formula, symmetry, case, theory, flat-surface solar absorptance [%], visible light transmittance of a film 10 nm thick [%], width of the energy window where the principal components of Re ε differ in sign [eV], reflectivity difference ΔR between polarisations at λ = 633 nm [points], average 400–700 nm optical absorption per particle volume for a small spherical nanoparticle in water [μm² per μm³], average 700–1350 nm optical absorption per particle volume for a small spherical nanoparticle in water [μm² per μm³]
SrLaFeMoO6, No. 4, "wavelength: 633, thickness: 10", DFT (r2SCAN), 75, 93, 0.00, 3, 2.5, 17.5